Relaxed structures from a DFT study of Ti on Si's site next to interstitial C in SiC (P63mc)

They can include metastable forms and reference structures, such as a clean host or a free molecule. Learned potentials proposed many of the starting structures, and made any amorphous part.

A periodic cell (C201Si199Ti, charge +2), relaxed in HSE06:
401
Lattice="15.3638 0 0 -7.6819 13.3055 0 0 0 20.1123" pbc="T T T"
Si 3.077 0.003 0.024
C 6.18 0.008 1.864
C 9.23 0.004 1.877
C 12.287 0.004 1.879
C 15.341 0.007 1.872
C 1.512 2.685 1.862
C 4.633 2.687 1.864
C 7.687 2.664 1.881
C 10.756 2.664 1.882
C 13.824 2.664 1.881
C -3.074 5.322 1.882
C -0.006 5.328 1.879
C 3.072 5.326 1.884
C 6.155 5.33 1.877
C 9.221 5.322 1.882
C -1.535 7.976 1.879
C 1.536 7.984 1.883
C 4.609 7.984 1.883
C 7.683 7.979 1.879
C 10.755 7.979 1.881
C -3.064 10.612 1.862
C 0.003 10.642 1.884
C 3.073 10.645 1.883
C 6.144 10.644 1.885
C 9.213 10.621 1.872
C 3.082 0.005 2.032
Si -0.012 1.782 2.506
Si 6.158 1.782 2.505
Si 9.224 1.776 2.509
Si 12.288 1.776 2.51
Si 3.072 1.912 2.468
Si -1.54 4.439 2.51
Si 7.687 4.44 2.509
Si 10.755 4.436 2.51
Si 1.525 4.46 2.512
Si 4.622 4.465 2.507
Si -3.071 7.092 2.51
Si 0 7.097 2.51
Si 3.073 7.102 2.511
Si 6.146 7.1 2.508
Si 9.218 7.093 2.51
Si -4.608 9.744 2.506
Si -1.521 9.736 2.512
Si 7.668 9.74 2.511
Si 1.541 9.755 2.511
Si 4.605 9.756 2.511
Si -2.955 12.349 2.468
Si -6.244 12.362 2.486
Si 0.032 12.415 2.507
Si 3.076 12.418 2.508
Si 6.123 12.416 2.511
Ti 3.108 0.021 4.272
C -0.004 1.777 4.403
C 6.146 1.775 4.403
C 9.223 1.776 4.404
C 12.288 1.775 4.404
C 3.069 1.99 4.351
C -1.539 4.438 4.405
C 7.685 4.439 4.404
C 10.755 4.436 4.405
C 1.518 4.467 4.406
C 4.63 4.478 4.398
C -3.072 7.093 4.405
C 0.001 7.097 4.403
C 3.072 7.102 4.404
C 6.145 7.104 4.4
C 9.217 7.094 4.404
C -1.518 9.726 4.406
C 7.666 9.734 4.403
C -4.609 9.753 4.403
C 1.54 9.755 4.404
C 4.605 9.756 4.404
C -6.277 12.343 4.387
C -2.888 12.308 4.351
C 0.048 12.416 4.398
C 3.079 12.415 4.4
C 6.117 12.417 4.403
Si 9.245 0.002 5.024
Si 12.277 0.002 5.025
Si 15.314 0.005 5.023
Si 1.504 2.706 5.022
Si 4.641 2.724 5.014
Si 7.694 2.669 5.023
Si 10.756 2.665 5.026
Si 13.816 2.668 5.024
Si -0.012 5.337 5.027
Si 3.072 5.335 5.023
Si 6.16 5.344 5.024
Si 9.222 5.322 5.026
Si 12.288 5.321 5.026
Si -1.53 7.966 5.027
Si 1.536 7.984 5.026
Si 4.607 7.985 5.025
Si 7.676 7.971 5.025
Si 10.754 7.971 5.024
Si -3.05 10.594 5.022
Si 0.01 10.639 5.023
Si 3.073 10.643 5.025
Si 6.135 10.639 5.024
Si 9.198 10.599 5.023
Si -1.466 13.302 5.014
C 3.61 0.311 6.32
C 1.533 2.658 6.915
C 4.646 2.742 6.906
C 7.694 2.668 6.914
C 10.758 2.662 6.914
C 13.823 2.662 6.914
C -3.072 5.323 6.914
C -0.003 5.327 6.914
C 3.07 5.322 6.912
C 6.156 5.346 6.911
C 9.221 5.325 6.914
C -1.534 7.979 6.914
C 1.534 7.982 6.912
C 4.603 7.981 6.911
C 7.669 7.971 6.912
C 10.753 7.98 6.914
C -3.077 10.644 6.915
C -0.002 10.643 6.912
C 3.068 10.641 6.911
C 6.131 10.636 6.912
C 9.173 10.593 6.911
C -1.449 13.297 6.906
C 1.562 13.303 6.911
C 4.592 13.301 6.912
C 7.615 13.293 6.911
C -4.966 13.1 7.047
Si 10.759 0.89 7.548
Si -0.018 3.567 7.549
Si 9.231 3.556 7.545
Si 12.288 3.553 7.546
Si -1.539 6.208 7.549
Si 1.534 6.213 7.545
Si 4.608 6.213 7.545
Si 7.687 6.212 7.548
Si 10.757 6.204 7.546
Si -3.065 8.846 7.549
Si 0.002 8.867 7.545
Si 3.069 8.869 7.543
Si 6.135 8.862 7.545
Si 1.539 11.529 7.545
Si 4.597 11.527 7.545
Si 7.749 0.897 7.55
Si 13.775 0.891 7.55
Si 1.324 0.957 7.618
Si 4.872 1.039 7.55
Si 3.073 3.563 7.556
Si 6.187 3.602 7.55
Si 9.195 8.823 7.55
Si -4.655 11.313 7.618
Si -1.524 11.525 7.556
Si 7.648 11.512 7.555
C 4.612 0.889 9.391
C 7.688 0.89 9.436
C 10.754 0.888 9.438
C 13.818 0.887 9.438
C 3.069 3.547 9.439
C 9.221 3.55 9.435
C 12.29 3.549 9.436
C -0.004 3.55 9.437
C 6.151 3.553 9.436
C -1.538 6.209 9.438
C 1.535 6.209 9.435
C 4.608 6.208 9.435
C 7.682 6.208 9.438
C 10.755 6.208 9.436
C -3.073 8.866 9.437
C -0.002 8.87 9.435
C 3.07 8.869 9.434
C 6.142 8.868 9.436
C 9.213 8.863 9.438
C -1.539 11.529 9.439
C 1.534 11.532 9.435
C 4.605 11.531 9.436
C 7.676 11.528 9.441
C 1.513 0.893 9.457
C -4.616 11.509 9.457
Si -4.613 13.304 10.041
Si 1.529 2.68 10.077
Si 4.61 2.675 10.059
Si 7.689 2.666 10.063
Si 10.755 2.662 10.061
Si 13.821 2.663 10.064
Si -3.074 5.322 10.061
Si -0.002 5.327 10.062
Si 3.071 5.329 10.062
Si 6.146 5.328 10.064
Si 9.219 5.323 10.061
Si -1.533 7.98 10.062
Si 1.536 7.983 10.059
Si 4.605 7.983 10.06
Si 7.674 7.978 10.065
Si 10.753 7.977 10.064
Si -3.06 10.63 10.077
Si 0.005 10.64 10.062
Si 3.07 10.642 10.06
Si 6.134 10.638 10.064
Si 9.196 10.627 10.08
Si -1.524 13.3 10.059
Si 1.541 13.303 10.064
Si 4.601 13.302 10.065
Si 7.655 13.295 10.08
C 3.074 0.001 11.923
C 6.143 0.002 11.937
C 9.217 0 11.944
C -1.538 2.661 11.945
C 1.534 2.662 11.95
C 4.609 2.658 11.937
C 7.682 2.662 11.943
C 10.754 2.661 11.943
C -3.074 5.322 11.943
C -0.001 5.322 11.944
C 3.071 5.321 11.944
C 6.144 5.322 11.944
C 9.218 5.322 11.943
C -4.61 7.983 11.945
C -1.537 7.983 11.944
C 1.535 7.983 11.942
C 4.607 7.982 11.943
C 7.679 7.983 11.946
C -3.073 10.643 11.95
C -0.002 10.644 11.944
C 3.071 10.644 11.943
C 6.142 10.643 11.946
C 4.607 13.304 11.946
C 9.214 10.642 11.952
C 7.677 13.304 11.952
Si -0.005 1.775 12.579
Si 3.073 1.775 12.571
Si 6.148 1.776 12.572
Si 9.219 1.774 12.573
Si 12.289 1.774 12.575
Si -1.538 4.436 12.574
Si 1.535 4.439 12.578
Si 4.609 4.436 12.573
Si 7.682 4.437 12.573
Si 10.754 4.435 12.573
Si -3.073 7.095 12.574
Si 0 7.097 12.574
Si 3.071 7.097 12.574
Si 6.142 7.096 12.575
Si 9.216 7.095 12.575
Si -4.611 9.753 12.579
Si -1.534 9.755 12.578
Si 1.536 9.756 12.574
Si 4.605 9.755 12.575
Si 7.675 9.754 12.581
Si -6.147 12.418 12.573
Si -3.073 12.419 12.571
Si 0 12.418 12.573
Si 3.071 12.416 12.575
Si 6.139 12.415 12.581
C -0.001 1.774 14.466
C 3.073 1.772 14.461
C 6.145 1.774 14.461
C 9.218 1.774 14.462
C 12.29 1.774 14.463
C -1.537 4.435 14.463
C 1.536 4.434 14.466
C 4.608 4.433 14.462
C 7.682 4.436 14.462
C 10.754 4.435 14.462
C -3.073 7.096 14.463
C 0 7.096 14.462
C 3.072 7.096 14.463
C 6.144 7.097 14.463
C 9.217 7.096 14.463
C -4.61 9.757 14.466
C -1.538 9.758 14.466
C 1.535 9.757 14.463
C 4.608 9.757 14.464
C 7.681 9.758 14.468
C -6.143 12.42 14.463
C -3.075 12.42 14.461
C -0.003 12.42 14.462
C 3.072 12.418 14.463
C 6.146 12.418 14.468
Si 0 0.001 15.087
Si 3.073 0.001 15.086
Si 6.144 0.002 15.085
Si 9.218 0 15.082
Si 12.289 0 15.085
Si 1.536 2.66 15.086
Si 4.61 2.66 15.085
Si 7.683 2.662 15.081
Si 10.754 2.662 15.083
Si 13.825 2.662 15.083
Si -3.074 5.322 15.083
Si -0.001 5.323 15.083
Si 3.073 5.323 15.084
Si 6.145 5.323 15.082
Si 9.218 5.322 15.083
Si -1.536 7.982 15.083
Si 1.536 7.983 15.084
Si 4.608 7.983 15.085
Si 7.681 7.982 15.085
Si 10.754 7.981 15.083
Si -6.145 10.645 15.087
Si -3.074 10.645 15.086
Si 0 10.644 15.084
Si 3.072 10.644 15.085
Si 6.143 10.644 15.087
C 0.003 0.001 16.976
C 3.074 0.001 16.976
C 6.144 0.002 16.974
C 9.219 0 16.967
C 12.291 0 16.969
C -1.538 2.662 16.967
C 1.537 2.659 16.975
C 4.609 2.659 16.974
C 7.683 2.662 16.965
C 10.755 2.662 16.967
C -3.073 5.322 16.968
C 0 5.323 16.968
C 3.073 5.323 16.969
C 6.145 5.323 16.967
C 9.219 5.322 16.967
C -4.61 7.982 16.967
C -1.536 7.983 16.968
C 1.536 7.984 16.969
C 4.609 7.984 16.97
C 7.682 7.984 16.969
C -6.143 10.647 16.976
C -3.075 10.647 16.975
C 0.001 10.645 16.969
C 3.073 10.644 16.97
C 6.145 10.644 16.971
Si 1.54 0.885 17.604
Si 4.607 0.886 17.602
Si 7.686 0.89 17.59
Si 10.755 0.889 17.593
Si 13.825 0.889 17.593
Si 9.22 3.549 17.594
Si 12.29 3.549 17.594
Si -0.004 3.551 17.591
Si 3.073 3.552 17.594
Si 6.15 3.551 17.59
Si -1.537 6.209 17.594
Si 1.536 6.21 17.595
Si 4.61 6.21 17.595
Si 7.683 6.209 17.593
Si 10.755 6.208 17.594
Si -3.073 8.867 17.591
Si 0.001 8.87 17.595
Si 3.073 8.871 17.597
Si 6.145 8.87 17.597
Si 9.219 8.868 17.593
Si -4.609 11.536 17.604
Si -1.533 11.531 17.594
Si 1.537 11.532 17.595
Si 4.608 11.532 17.597
Si 7.68 11.53 17.597
C 1.543 0.885 19.515
C 4.607 0.886 19.513
C 7.689 0.892 19.481
C 10.757 0.89 19.485
C 13.825 0.891 19.485
C 9.221 3.55 19.487
C 12.29 3.55 19.487
C -0.006 3.552 19.481
C 3.073 3.551 19.487
C 6.153 3.552 19.481
C -1.538 6.209 19.486
C 1.536 6.21 19.488
C 4.61 6.21 19.488
C 7.685 6.21 19.485
C 10.755 6.208 19.487
C -3.073 8.864 19.481
C 0 8.87 19.488
C 3.073 8.871 19.489
C 6.146 8.87 19.489
C 9.22 8.867 19.485
C -4.608 11.539 19.515
C -1.534 11.531 19.487
C 1.537 11.532 19.488
C 4.609 11.532 19.489
C 7.681 11.531 19.49
Si 6.163 0.002 20.092
Si 9.224 0.002 20.102
Si 12.289 0.001 20.104
Si 15.352 0.001 20.097
Si 1.528 2.675 20.091
Si 4.619 2.676 20.092
Si 7.688 2.665 20.103
Si 10.756 2.663 20.106
Si 13.824 2.664 20.104
Si -3.073 5.322 20.106
Si -0.002 5.326 20.104
Si 3.073 5.328 20.106
Si 6.15 5.327 20.102
Si 9.22 5.323 20.106
Si -1.535 7.98 20.104
Si 1.537 7.984 20.108
Si 4.609 7.984 20.107
Si 7.682 7.981 20.104
Si 10.755 7.979 20.104
Si -3.065 10.631 20.091
Si 0.004 10.642 20.106
Si 3.073 10.644 20.107
Si 6.142 10.643 20.107
Si 9.213 10.635 20.097

A periodic cell (C201Si199Ti), relaxed in HSE06:
401
Lattice="15.3638 0 0 -7.6819 13.3055 0 0 0 20.1123" pbc="T T T"
Si 7.68 2.66 0
Si 10.751 2.66 -0.002
Si 3.07 5.32 0.001
Si 9.216 5.32 -0.002
Si 1.533 7.982 0
Si 4.606 7.981 -0.002
Si -0.004 10.643 0.001
Si 3.069 10.643 -0.002
Si -4.615 13.303 0.029
C 6.154 0.002 1.874
C 9.216 0.001 1.882
C 12.279 0 1.877
C 15.333 0.004 1.854
C 1.517 2.669 1.866
C 4.615 2.668 1.874
C 7.679 2.66 1.887
C 10.75 2.661 1.884
C 13.82 2.66 1.881
C -0.007 5.322 1.882
C 3.068 5.319 1.888
C 6.145 5.32 1.882
C 9.215 5.319 1.884
C 12.287 5.32 1.884
C -1.541 7.978 1.882
C 1.531 7.981 1.886
C 4.603 7.979 1.883
C 7.676 7.973 1.877
C 10.75 7.978 1.881
C -3.076 10.624 1.866
C -0.005 10.643 1.888
C 3.066 10.642 1.883
C 6.137 10.64 1.88
C 9.206 10.616 1.854
C -4.621 13.299 1.957
Si -0.009 1.769 2.506
Si 3.063 1.828 2.499
Si 6.142 1.773 2.517
Si 9.216 1.773 2.515
Si 12.285 1.772 2.511
Si -1.542 4.433 2.512
Si 1.526 4.438 2.515
Si 4.611 4.44 2.519
Si 7.679 4.434 2.515
Si 10.751 4.434 2.513
Si -3.077 7.093 2.512
Si -0.006 7.093 2.513
Si 3.067 7.093 2.515
Si 6.141 7.092 2.51
Si 9.213 7.093 2.511
Si -1.539 9.747 2.515
Si 7.669 9.743 2.508
Si -4.618 9.753 2.506
Si 1.531 9.755 2.515
Si 4.601 9.753 2.511
Si -6.22 12.376 2.485
Si -3.031 12.383 2.498
Si 0.004 12.418 2.519
Si 3.067 12.417 2.51
Si 6.127 12.415 2.508
C 3.065 1.967 4.349
C -6.35 12.301 4.306
C -2.91 12.316 4.349
C -0.007 1.764 4.402
C 6.146 1.775 4.414
C 9.22 1.775 4.409
C 12.285 1.772 4.404
C -1.542 4.433 4.406
C 7.684 4.437 4.409
C 10.753 4.435 4.406
C 1.514 4.458 4.409
C 4.626 4.46 4.409
C -3.077 7.093 4.406
C -0.005 7.094 4.406
C 3.066 7.094 4.406
C 6.137 7.093 4.4
C 9.213 7.092 4.404
C -1.528 9.727 4.409
C 4.594 9.749 4.401
C 7.649 9.714 4.396
C -4.622 9.757 4.402
C 1.531 9.753 4.406
C 0.03 12.421 4.409
C 3.066 12.413 4.4
C 6.091 12.412 4.396
Ti -4.617 13.301 4.743
Si 9.232 0 5.026
Si 1.518 2.686 5.021
Si 4.62 2.687 5.037
Si 7.687 2.664 5.031
Si 10.755 2.663 5.028
Si 13.823 2.656 5.023
Si -0.01 5.329 5.027
Si 3.071 5.321 5.025
Si 6.152 5.335 5.026
Si 9.22 5.323 5.028
Si 12.288 5.321 5.026
Si -1.536 7.971 5.027
Si 1.531 7.981 5.026
Si 4.602 7.979 5.023
Si 7.667 7.967 5.023
Si 10.748 7.983 5.023
Si -3.061 10.617 5.021
Si -0.002 10.644 5.025
Si 3.065 10.641 5.023
Si 6.128 10.635 5.015
Si 9.168 10.62 5.008
Si -1.508 13.302 5.037
Si 4.587 13.302 5.023
Si 7.636 13.275 5.008
C 3.773 0.405 6.565
C -5.056 13.047 6.737
C 6.289 0.004 6.933
C 9.265 0.001 6.915
C 1.545 2.64 6.917
C -1.536 2.66 6.913
C 7.708 2.677 6.924
C 10.767 2.666 6.916
C 4.684 2.785 6.933
C -3.068 5.325 6.914
C 0 5.321 6.916
C 3.071 5.319 6.916
C 9.228 5.331 6.916
C 6.169 5.363 6.915
C -4.61 7.985 6.913
C -1.538 7.984 6.916
C 1.532 7.981 6.914
C 4.6 7.979 6.912
C 7.669 7.971 6.912
C -0.004 10.645 6.916
C 3.065 10.639 6.912
C 6.122 10.631 6.906
C 9.155 10.575 6.905
C -3.087 10.663 6.918
C 4.592 13.301 6.912
C 7.59 13.286 6.905
Si 10.771 0.891 7.547
Si 13.785 0.885 7.541
Si 0.002 3.547 7.543
Si 9.24 3.561 7.546
Si 12.298 3.554 7.543
Si -1.535 6.21 7.546
Si 1.537 6.209 7.542
Si 4.611 6.212 7.543
Si 7.694 6.222 7.547
Si 10.763 6.213 7.543
Si 9.195 8.835 7.541
Si -3.073 8.873 7.543
Si -0.001 8.871 7.542
Si 3.068 8.868 7.54
Si 6.136 8.862 7.539
Si 1.539 11.533 7.543
Si 4.597 11.528 7.539
Si 7.647 11.512 7.537
Si 1.392 0.874 7.551
Si 7.776 0.898 7.556
Si 4.951 1.085 7.645
Si 3.088 3.551 7.557
Si 6.202 3.625 7.556
Si -4.694 11.413 7.551
Si -1.527 11.543 7.557
C 1.534 0.888 9.424
C 7.708 0.898 9.448
C 10.765 0.892 9.44
C 13.826 0.889 9.435
C 0.004 3.549 9.435
C 3.082 3.548 9.446
C 6.168 3.566 9.448
C 9.233 3.557 9.439
C 12.298 3.552 9.436
C -1.533 6.212 9.437
C 1.539 6.21 9.436
C 4.614 6.21 9.437
C 7.691 6.216 9.44
C 10.762 6.214 9.436
C -3.07 8.874 9.435
C 0.002 8.873 9.436
C 3.073 8.871 9.434
C 6.145 8.87 9.434
C 9.219 8.868 9.435
C -4.61 11.529 9.424
C -1.533 11.54 9.446
C 1.539 11.535 9.437
C 4.608 11.532 9.434
C 7.678 11.529 9.432
C 4.657 0.915 9.468
Si 3.086 0.008 10.023
Si 6.179 0.003 10.084
Si 9.235 0.002 10.066
Si 12.294 0 10.06
Si -1.533 2.663 10.057
Si 1.54 2.665 10.057
Si 4.628 2.69 10.084
Si 7.701 2.673 10.068
Si 10.765 2.666 10.06
Si -3.068 5.325 10.058
Si 0.003 5.324 10.057
Si 3.076 5.327 10.06
Si 6.155 5.336 10.066
Si 9.227 5.329 10.06
Si -4.607 7.986 10.057
Si -1.533 7.986 10.057
Si 1.538 7.985 10.056
Si 4.609 7.985 10.056
Si 7.683 7.987 10.06
Si -3.068 10.646 10.057
Si 0.005 10.646 10.06
Si 3.074 10.644 10.056
Si 6.142 10.643 10.056
Si 9.211 10.643 10.057
Si 7.677 13.301 10.057
C 0.003 0.001 11.94
C 3.083 0.006 11.919
C 9.226 0.001 11.95
C 12.295 0 11.945
C -1.533 2.662 11.942
C 1.54 2.661 11.941
C 10.76 2.664 11.945
C -3.069 5.324 11.943
C 0.003 5.323 11.942
C 3.076 5.325 11.945
C 6.15 5.329 11.95
C 9.223 5.326 11.945
C -4.606 7.986 11.942
C -1.534 7.986 11.942
C 1.538 7.985 11.942
C 4.61 7.985 11.943
C 7.684 7.987 11.945
C -6.143 10.647 11.94
C -3.071 10.648 11.941
C 0.004 10.646 11.945
C 3.075 10.645 11.943
C 6.147 10.645 11.942
C 6.16 0.003 11.958
C 4.619 2.672 11.958
C 7.69 2.666 11.951
Si 0.003 1.776 12.57
Si 3.078 1.777 12.569
Si 6.155 1.78 12.581
Si 9.226 1.776 12.576
Si 12.295 1.775 12.572
Si -1.534 4.437 12.571
Si 1.539 4.437 12.572
Si 4.613 4.445 12.582
Si 7.687 4.441 12.576
Si 10.759 4.438 12.573
Si -3.07 7.098 12.571
Si 0.002 7.098 12.571
Si 3.074 7.099 12.573
Si 6.147 7.102 12.575
Si 9.221 7.1 12.572
Si -4.607 9.76 12.57
Si -1.534 9.759 12.572
Si 1.539 9.758 12.573
Si 4.61 9.758 12.572
Si 7.683 9.761 12.572
Si -6.138 12.423 12.563
Si -3.068 12.422 12.569
Si 0.01 12.418 12.582
Si 3.078 12.418 12.575
Si 6.149 12.419 12.572
C 0.002 1.775 14.461
C 3.075 1.774 14.46
C 6.149 1.776 14.469
C 9.221 1.775 14.466
C 12.293 1.774 14.462
C -1.535 4.436 14.461
C 1.538 4.435 14.463
C 4.61 4.438 14.469
C 7.684 4.438 14.466
C 10.756 4.436 14.463
C -3.071 7.097 14.461
C 0.001 7.097 14.461
C 3.073 7.097 14.464
C 6.146 7.099 14.464
C 9.219 7.098 14.462
C -4.608 9.759 14.461
C -1.536 9.759 14.463
C 1.537 9.758 14.464
C 4.61 9.758 14.463
C 7.684 9.76 14.462
C -6.141 12.421 14.456
C -3.072 12.421 14.46
C 0.003 12.419 14.469
C 3.075 12.418 14.464
C 6.148 12.419 14.462
Si 0.003 0.001 15.082
Si 3.075 0.001 15.084
Si 6.147 0.001 15.087
Si 9.221 0 15.087
Si 12.293 0 15.083
Si -1.536 2.662 15.081
Si 1.538 2.661 15.084
Si 4.61 2.662 15.087
Si 7.685 2.663 15.087
Si 10.757 2.662 15.085
Si -3.071 5.323 15.083
Si 0.001 5.323 15.083
Si 3.073 5.324 15.087
Si 6.147 5.325 15.087
Si 9.22 5.324 15.085
Si -4.608 7.984 15.081
Si -1.535 7.984 15.083
Si 1.536 7.984 15.085
Si 4.609 7.984 15.085
Si 7.682 7.985 15.083
Si -6.143 10.647 15.082
Si -3.073 10.646 15.084
Si 0.001 10.644 15.087
Si 3.073 10.644 15.085
Si 6.146 10.645 15.083
C 0.001 0 16.968
C 3.072 0 16.969
C 6.143 0 16.973
C 9.218 0 16.97
C 12.289 -0.001 16.966
C -1.538 2.662 16.964
C 1.536 2.66 16.97
C 4.608 2.659 16.973
C 7.682 2.662 16.97
C 10.754 2.662 16.969
C -3.073 5.322 16.968
C -0.001 5.323 16.967
C 3.071 5.322 16.971
C 6.145 5.323 16.97
C 9.218 5.322 16.969
C -4.609 7.982 16.964
C -1.537 7.983 16.967
C 1.535 7.983 16.97
C 4.607 7.983 16.97
C 7.68 7.983 16.966
C -6.145 10.645 16.968
C -3.075 10.645 16.97
C -0.001 10.643 16.971
C 3.071 10.644 16.97
C 6.143 10.643 16.967
Si 1.538 0.885 17.602
Si 4.605 0.885 17.605
Si 7.682 0.888 17.598
Si 10.753 0.888 17.597
Si 13.824 0.888 17.591
Si -0.003 3.549 17.594
Si 3.071 3.549 17.599
Si 6.146 3.548 17.598
Si 9.218 3.548 17.599
Si 12.29 3.548 17.597
Si -1.538 6.209 17.597
Si 1.535 6.209 17.6
Si 4.608 6.209 17.6
Si 7.681 6.208 17.597
Si 10.754 6.209 17.597
Si -3.074 8.868 17.594
Si -0.001 8.87 17.6
Si 3.071 8.87 17.599
Si 6.144 8.869 17.597
Si 9.217 8.867 17.591
Si -4.611 11.534 17.602
Si -1.537 11.531 17.599
Si 1.535 11.531 17.6
Si 4.607 11.531 17.597
Si 7.679 11.53 17.594
C 1.535 0.884 19.497
C 4.602 0.883 19.502
C 7.681 0.888 19.486
C 10.75 0.887 19.486
C 13.818 0.89 19.477
C -0.007 3.549 19.482
C 3.07 3.547 19.489
C 6.145 3.547 19.486
C 9.216 3.547 19.49
C 12.287 3.548 19.488
C -1.54 6.208 19.487
C 1.533 6.208 19.491
C 4.606 6.207 19.49
C 7.68 6.206 19.486
C 10.752 6.206 19.488
C -3.076 8.864 19.482
C -0.003 8.869 19.491
C 3.069 8.869 19.49
C 6.142 8.867 19.487
C 9.215 8.861 19.477
C -4.613 11.533 19.497
C -1.539 11.53 19.489
C 1.532 11.531 19.49
C 4.605 11.53 19.487
C 7.676 11.529 19.482
Si 6.148 0 20.108
Si 9.215 0 20.11
Si 12.285 0 20.106
Si 15.349 0.001 20.096
Si 1.527 2.664 20.102
Si 4.61 2.663 20.108
Si 13.822 2.66 20.107
Si -0.005 5.321 20.109
Si 6.144 5.32 20.11
Si 12.288 5.321 20.11
Si -1.54 7.98 20.109
Si 7.679 7.978 20.106
Si 10.751 7.979 20.107
Si -3.075 10.635 20.102
Si 6.141 10.642 20.108
Si 9.211 10.632 20.096
